Calculated properties

We ran r2SCAN on the indium niobium oxide InNbO3 [#160] and found that its net magnetization is 0.00 μ_B/atom.
When TaW2Co2NiB3 [#14] is calculated with LDA, the net magnetization is 0.00 μ_B/atom.
When Hf2GeN4 [Fd-3m] is calculated with r2SCAN, the net magnetization is 0.00 μ_B/atom.
When Ni2MoO6 [Pbcn] is calculated with r²SCAN+U, the net magnetization is 0.00 μ_B/atom.